Computed values

[r2SCAN molecular dynamics] SiGe (space group F-43m, #216), recoil event initiated on the germanium sublattice, single 11.9 eV recoil event, 4 Si nearest neighbours, 144-atom supercell at 0 K, initial velocity ~3° from [-1-1-1] and 3° from the vector to one of those neighbours, aimed to miss the Si atom 2.4 Å ahead by 0.1 Å: kinetic energy of the struck atom (at 58.99 fs) = 0.11 eV, kinetic energy of the struck atom (at 89.66 fs) = 0.06 eV, kinetic energy of the struck atom (at 134.06 fs) = 0.06 eV, kinetic energy of the struck atom (at 198.65 fs) = 0.01 eV, kinetic energy of the struck atom (at 298.02 fs) = 0.00 eV, kinetic energy of the struck atom (at 447.07 fs) = 0.06 eV
[rev-vdW-DF2 on r2SCAN+rVV10 geometries] free-standing monolayer h-BN with one H-functionalized pore (six-atom ring vacancy, one H at each of the 6 rim sites) and a single NH3 molecule on the sheet (remark: r2SCAN+rVV10 missed its lab check on the few such cases measured; the molecule pulls one of the sheet's atoms from its place; one such state, which may not be the lowest): energy relative to the free gas (chemisorbed) = -0.36 eV
[HSE06 on r2SCAN+rVV10 geometries] monoclinic P21/c Hf0.5Zr0.5O2 with 6.25% Si substitution on the cation sublattice and 3.12% uncompensated vacancies on the O sublattice, stress-free, Hf15Zr15Si2O62 SQS supercell, one configuration (remark: not checked against measurements): calculated band gap (counting any defect levels) = 2.13 eV
[optB88-vdW//rev-vdW-DF2] CH3C(O)2CHC(CH3)O on Ni(111) (remark: the same calculation in rev-vdW-DF2 missed its lab check; some starts fell apart, so it may be short-lived): formation energy (against CH4(g), H2O(g) and H2(g)) = 5.04 eV
[HSE06 on r2SCAN geometries] a-InZnO (In:Zn = 2:1), O atom (bonded to 3 In and 1 Zn; 2.68 Å from the defect) at an O vacancy holding one H (charge -1; as H on metal; the missing O was bonded to 3 In and 1 Zn; nearest metals In at 1.8 Å, In at 2.0 Å, Zn at 2.1 Å, In at 3.2 Å and In at 3.4 Å) (remark: such values missed their lab check; a learned potential made the glass; it may ionize in a larger cell; metals trap two of the electrons, and in HSE06 such forms are almost never as stable as charge +1; includes a lasting rearrangement of the glass): quadrupole coupling C_Q of ¹⁷O = -1.42 MHz
[rev-vdW-DF2] the reaction CH3OH* → CH2OH* + H* on Mo(111) (remark: not checked against measurements): reaction energy (each species adsorbed separately) = -0.33 eV
[transition-state theory on optB88-vdW//r2SCAN+rVV10] bare (0001) face of ruthenium, reaction HfCl4 → HfCl3* + Cl* at a full inhibitor layer of methanesulfonic acid (bound by MeSO3H → CH3SO3* + ½ H2; 5.7 per nm²), less one molecule per cell,, at a gas pressure of 10 Pa, in a 1.57 nm² simulation cell (remark: not checked against measurements; a lower path may exist; from a constrained structure, not a true saddle; includes a rearrangement of the surface; the inhibitors move aside, over an unknown barrier; the top may be a constrained point on the way into the layer; with estimated vibrations): log10 of the rate constant of the reaction from the adsorbed state in s⁻¹ (250 °C) = -0.7
[r2SCAN+rVV10] adsorbate-free Ir (111) facet, Al atom (bonded to 3 Cl, and to Ir of the surface) of intact adsorbed AlCl3, coverage = 0.98/nm2: shortest bond length Al-Cl = 2.10 Å, longest bond length Al-Cl = 2.25 Å, bond length Al-Ir (to the surface) = 2.43 Å, height above the adsorbate-free surface's top heavy atom = 2.3 Å
[PBEsol + Kubo-Greenwood] Re2Al in amorphous form, prepared by melt quenching, static atoms (remark: the same calculation in r2SCAN missed its lab check on glasses; not fully relaxed; a learned potential made the glass): residual resistivity = 160 μΩ cm
[DFT-LDA] polar Pca2₁ HfO2 containing Mg on 3.12% of cation sites together with compensating O-site vacancies on 1.56% of O sites, (001) film, ε_xx = ε_yy = -3%, single SQS cell (Hf31MgO63) (remark: not checked against measurements): calculated band gap (counting any defect levels) = 3.70 eV
[r2SCAN on r2SCAN+rVV10 geometries] clean (100) surface of TiN, Cl atom (bonded to Si, and to Ti of the surface; Cl-Si 2.39 Å, Cl-surface Ti 2.50 Å; one of 2 alike) of intact adsorbed Si(nPr)Cl3, coverage = 0.86/nm2 (remark: at best metastable, as a reacted form is lower; a bond of the surface opens): Bader charge of Cl (ground state) = -0.74 e, Bader charge of Cl (with the core hole, counting its charge) = -0.05 e, adsorbate's gain of Bader electrons with the core hole (which overstates the charge transfer) = 0.39
[DFT-LDA] polar Pca2₁ ZrO2 with cation-site fractions of 6.25% Lu and 6.25% Ta, no applied stress, random alloy modelled by one Zr28Lu2Ta2O64 SQS, single-domain, axis convention: 1 the longest axis, 3 parallel to P on the fluorite-referenced branch (remark: not checked against measurements): piezoelectric constant d33 = -3.4 pm/V, piezoelectric constant d31 = -1.0 pm/V, piezoelectric constant d32 = -2.6 pm/V, piezoelectric constant d15 = -1.9 pm/V, piezoelectric constant d24 = 9.2 pm/V, piezoelectric constant d33,f of a clamped film (along c) = -4.67 pm/V
[r2SCAN+rVV10] a-SiO2 slab with 4.1 surface OH per nm², reaction MeSH → SMe* + H* (by S-H scission, opening one of the surface's Si-O bonds; MeSH = methanethiol), A = 1.45 nm² per cell (remark: this method missed its lab check on barriers; a lower path may exist; one patch of a glass that a learned potential made; the slab has a lower form): activation barrier (from the adsorbed state) = 1.75 eV, transition-state energy (relative to the separated reactants) = 1.07 eV
[r2SCAN + T-matrix and Boltzmann transport] 4H-SiC, Bi substituting for Si, 4H phase, 1×10²⁰ cm⁻³ defects on Si h sites, charge state +1, at 300 K, within the RTA, without free-carrier scattering (remark: this method missed its lab check on dopants that give free carriers; the defect's scattering is probably a little low): phonon frequency (below which 50% of the heat is carried) = 6.5 THz, phonon mean free path (below which 50% of the heat is carried) = 79 nm
[r2SCAN+rVV10] amorphous Al2O3 with 7.2 F per nm², with adsorbed H2, molecular adsorption, coverage 0.90 nm⁻² (remark: one small patch, and a learned potential made the glass; the surface is metastable, as it has a lower form): shortest nonbonded distance from adsorbate H to surface Al = 2.26 Å, largest change in H-H bond length on adsorption = 0.010 Å
[PBE0-D3(BJ)//ωB97X-D3(BJ)] gas-phase ion-pair formation e⁻ + SnCl2(OMe2) → SnCl2⁻ + Me2O⁺ + e⁻ (remark: not checked against measurements): thermochemical threshold energy at 0 K = 8.68 eV
[transition-state theory on optB88-vdW//r2SCAN+rVV10] β-Si3N4(0001) with mixed OH/NH termination (6.0 and 6.0 groups per nm², respectively), reaction O-H* + MoCl5 → O-MoCl4* + HCl at a full inhibitor layer of (dimethylamino)trimethylsilane (bound by SiMe3(NMe2) + H* → SiC3H9* + C2H7N; 2.0 per nm²), less one molecule per cell,, at a gas pressure of 10 Pa, in a 1.50 nm² simulation cell (remark: not checked against measurements; from a constrained structure, not a true saddle; the slab has a lower form; with estimated vibrations): Arrhenius activation energy of the reaction from the adsorbed state (400 °C) = 1.07 eV, log10 of the rate constant of the reaction from the adsorbed state in s⁻¹ (400 °C) = 5.2, log10 of the reverse rate constant in s⁻¹ (400 °C) = 8.0, log10 of the reaction probability per collision (400 °C) = -1.5
[LAK with a full core hole on r2SCAN geometries] amorphous In-Ga-Zn oxide (In:Ga:Zn = 4:2:3), hydroxyl's O at interstitial H (charge +1) (remark: such values missed their lab check; a learned potential made the glass; some sites aren't minima in HSE06; some sites include a lasting rearrangement of the glass): shift of the onset of the O K-edge absorption (relative to the same atom without the defect, mean over 16 sites) = 1.89 eV, shift of the onset of the O K-edge absorption (relative to the same atom without the defect, lowest of 16 sites) = 1.04 eV, shift of the onset of the O K-edge absorption (relative to the same atom without the defect, highest of 16 sites) = 2.45 eV, scatter (1σ) of the shift of the onset of the O K-edge absorption (over 16 sites) = 0.36 eV, shift of the onset of the O K-edge absorption (relative to the same atom without the defect, mean over the 3 sites where it's bonded to 2 In and 1 Zn) = 1.70 eV, shift of the onset of the O K-edge absorption (relative to the same atom without the defect, mean over the 6 sites where it's bonded to 1 In and 2 Zn) = 2.03 eV
[r2SCAN+rVV10 on rescaled rev-vdW-DF2 geometries] substitutional N at the Sc site 2.6 Å below the Al/Sc-terminated Al3Sc(111) surface, optimized geometry has N off its nominal site (remark: the same calculation in rev-vdW-DF2 missed its lab check on pure metals): substitution energy (N taken from gaseous NH3 minus 3/2 H2, Sc returned to solid Sc) = 2.31 eV, segregation energy (from the like site 4.9 Å deep, negative if this site is favored) = -0.24 eV
[r2SCAN+rVV10] HfF4 (100) surface, ligand transfer F* + AlCl(CH3)2 → Cl* + AlF(CH3)2, which hands Cl to a top Hf atom (originally bonded to 6 F), surface area of 1.52 nm² per cell (remark: this method missed its lab check on barriers; a higher saddle may lie on the way; a lower path may exist): activation barrier (from the adsorbed state) = 0.29 eV, transition-state energy (relative to the separated reactants) = -1.56 eV, reverse barrier (from the adsorbed products) = 0.25 eV, overall barrier (largest rise from any state to a later one, desorption included) = 1.87 eV
[r2SCAN+rVV10] monoclinic (P21/c) HfO2, clamped to the polar phase's (011) plane at 0% biaxial strain, in its own lowest orientation: effective coordination number of Hf = 6.3, mean bond length of Hf = 2.134 Å, effective coordination number of O = 3.2, mean bond length of O = 2.138 Å
[ωB97X-D3(BJ)] gas-phase reaction C6H5NH2 + cyclo[OSiH2OSiH2OSiH2OSiH2] → C6H5NHSiH2OSiH2OSiH2OSiH2OH, second reactant: a molecular model of a siloxane ring of four Si; surface modeled: silica: H-N distance (reacting bond in the first reactant) = 1.01 Å, H-N Mayer bond order (reacting bond in the first reactant) = 0.98, Si-O distance (reacting bond in the second reactant) = 1.63 Å, Si-O Mayer bond order (reacting bond in the second reactant) = 1.12, Hirshfeld charge on the Si at the reaction site in the second reactant = 0.5 e
[transition-state theory on r2SCAN+rVV10] bare cubic TaN(100), distorted, reaction HfI4 → HfI3* + I*, at a gas pressure of 10 Pa, in a 1.54 nm² simulation cell (remark: this method missed its lab check on sticking probabilities; its electronic state is in doubt; the ideal slab's distortion is peculiar to this cell): Arrhenius activation energy of the reaction from the adsorbed state (250 °C) = 0.67 eV, log10 of the prefactor of the reaction from the adsorbed state in s⁻¹ (250 °C) = 12.9, log10 of the rate constant of the reaction from the adsorbed state in s⁻¹ (250 °C) = 6.4
[LAK on r2SCAN geometries] amorphous InGaZnO4 of low density (5.53 g/cm³), In atom (with a share of the trapped electrons; neighbours O at 2.17, 2.22, 2.23 and 2.27 Å; nearest metal Ga at 2.73 Å; 1.53 Å from the defect) at an O vacancy (charge 0; the missing O was bonded to 2 In and 1 Ga; nearest metals In at 1.5 Å, Ga at 1.7 Å, In at 2.5 Å, Zn at 3.2 Å and In at 3.5 Å) (remark: such values missed their lab check, which had only other elements; a learned potential made the glass): quadrupole coupling C_Q of ¹¹⁵In = -172 MHz, field-gradient asymmetry η = 0.45